First-principles data

compound & space group & system & method & defect formation energy [eV] \\
\hline
Al2NiCoIr2Zr2 & #115 & neutral Zr vacancy (V_Zr), 32-atom cell, chemical potentials of the pure elements & DFT-PBEsol & 3.2 \\